Calculated properties

Task: estimate the DFT-r2SCAN result for VWN$_{3}$ [P2$_{1}$/c].
Answer: energy of formation -0.78 eV/atom

Q: What does r²SCAN+rVV10 give for Te$_{3}$S$_{5}$ [P$\bar{1}$]?
A: The energy of formation is 0.07 eV/atom.

Task: estimate the DFT-r2SCAN result for In$_{3}$C$_{2}$ [P$\bar{3}$m1].
Answer: energy of formation 0.85 eV/atom

Q: What does DFT-r2SCAN give for Mn$_{2}$GaBi [P4/nmm]?
A: The energy of formation is 0.01 eV/atom.

Task: estimate the DFT-r2SCAN result for Ba$_{3}$YWAs$_{5}$ [P$\bar{1}$].
Answer: energy of formation -1.11 eV/atom

Task: estimate the DFT-r2SCAN result for Tb$_{2}$InGe$_{2}$ [P4/mbm].
Answer: energy of formation -0.83 eV/atom

Task: estimate the DFT-r2SCAN result for VGa [P4/mmm].
Answer: energy of formation -0.27 eV/atom

Q: What does r²SCAN+U give for MgSc$_{2}$O$_{4}$ [P4$_{1}$22]?
A: The energy of formation is -3.59 eV/atom.

Q: What does r²SCAN+rVV10 give for LaMg3InAs4 [P63mc]?
A: The energy of formation is -0.89 eV/atom.

Task: estimate the r²SCAN+rVV10 result for Al$_{2}$SnAs$_{2}$ [P2$_{1}$/c].
Answer: energy of formation -0.42 eV/atom

Q: What does HSEsol give for Ba3MgMn6Cu2As6Te2 [Imm2]?
A: The energy of formation is -0.88 eV/atom.

Task: estimate the DFT-r2SCAN result for Cs$_{4}$(OH)I$_{3}$ [P4mm].
Answer: energy of formation -1.63 eV/atom

Task: estimate the DFT-r2SCAN result for InIrO [P4/nmm].
Answer: energy of formation -0.60 eV/atom

Task: estimate the r²SCAN+U+rVV10 result for SnMo$_{2}$O$_{6}$ [P2$_{1}$/c].
Answer: energy of formation -2.04 eV/atom

Q: What does DFT-r2SCAN give for Cs3Mn3GaAsF9 [P2]?
A: The energy of formation is -2.59 eV/atom.

Task: estimate the r²SCAN+rVV10 result for FeCN$_{4}$H$_{7}$S [P$\bar{1}$].
Answer: energy of formation -0.27 eV/atom

Q: What does DFT-r2SCAN give for KClO$_{3}$ [P$\bar{6}$]?
A: The energy of formation is -0.80 eV/atom.
In the lab, KClO3 (monoclinic, P21/m) shows a formation enthalpy of -93.5 kcal/mol, or -0.8109 eV/atom (298 K).

Task: estimate the DFT-r2SCAN result for BaBiCuF$_{7}$ [P$\bar{1}$].
Answer: energy of formation -2.87 eV/atom

Task: estimate the r²SCAN+U result for NiFe$_{2}$O$_{4}$ [Pmma].
Answer: energy of formation -1.52 eV/atom
Experimentally, NiFe2O4 (trevorite, Fd-3m) has a formation enthalpy of -258.1 kcal/mol.

Task: estimate the r²SCAN+U result for TiNb2O4 [P-1].
Answer: energy of formation -2.71 eV/atom

Q: What does r²SCAN+U give for BaMnFe3ScO8 [P3]?
A: The energy of formation is -2.36 eV/atom.

Q: What does DFT-r2SCAN give for Ba$_{2}$HfNbTe$_{6}$ [P2$_{1}$]?
A: The energy of formation is -1.26 eV/atom.

Task: estimate the DFT-r2SCAN result for Zr6NS5O21F15 [P1].
Answer: energy of formation -2.60 eV/atom

Q: What does r²SCAN+rVV10 give for CaCrSb [P4/nmm]?
A: The energy of formation is -0.70 eV/atom.